{"compound": "Fe3Co", "space_group": "No. 131", "method": "DFT (r2SCAN)", "E_f [eV per atom]": -0.13}
{"compound": "beryllium telluride (BeTe)", "space_group": "No. 186", "method": "hybrid DFT (HSE06)", "E_f [eV per atom]": -0.50}
{"compound": "AcAl2", "space_group": "No. 227", "method": "DFT (r2SCAN)", "E_f [eV per atom]": -0.40}
{"compound": "MnCo4Sn", "space_group": "F-43m", "method": "DFT (r2SCAN)", "E_f [eV per atom]": 0.03}
{"compound": "SrLa3Cr2Ru2O12", "space_group": "No. 1", "method": "DFT (r2SCAN)", "E_f [eV per atom]": -2.69}
{"compound": "Y11GaW12O48", "space_group": "No. 1", "method": "r2SCAN+U", "E_f [eV per atom]": -2.84}
{"compound": "BiTeOF7", "space_group": "No. 2", "method": "hybrid DFT (HSE06)", "E_f [eV per atom]": -2.04}
{"compound": "Al2SiO5", "space_group": "No. 15", "method": "hybrid DFT (HSE06)", "E_f [eV per atom]": -2.98, "experiment": "Al2SiO5 (sillimanite, Pnma): formation enthalpy -2589.1 kJ/mol"}
{"compound": "Zn3Al4O9", "space_group": "R3m", "method": "hybrid DFT (HSE06)", "E_f [eV per atom]": -2.45}
{"compound": "Hf5BN3", "space_group": "No. 156", "method": "DFT (PBEsol)", "E_f [eV per atom]": -1.42}
{"compound": "Ta2WS6", "space_group": "No. 8", "method": "DFT (r2SCAN)", "E_f [eV per atom]": -1.09}
{"compound": "NbNF", "space_group": "Imma", "method": "DFT (r2SCAN)", "E_f [eV per atom]": -1.78}
{"compound": "Dy3NpO8", "space_group": "I4/mmm", "method": "DFT (r2SCAN)", "E_f [eV per atom]": -3.51}
{"compound": "LaY3Hf2Ta2N10", "space_group": "No. 6", "method": "DFT (r2SCAN)", "E_f [eV per atom]": -1.71}
{"compound": "Ni7AlP", "space_group": "No. 47", "method": "DFT-LDA", "E_f [eV per atom]": -0.43}
{"compound": "Ti3VCo2O", "space_group": "No. 227", "method": "DFT (PBEsol)", "E_f [eV per atom]": -1.08}